Calculated properties

We ran r²SCAN+rVV10 on one Li atom adsorbed on 6% biaxially tensile-strained free-standing pristine monolayer 1H-MoS2 (at its adsorption site) (remark: the spin state depends on the k-mesh) and found that its Hirshfeld magnetic moment of Li is 0.00 μB and its N↑ − N↓ is 1 μB.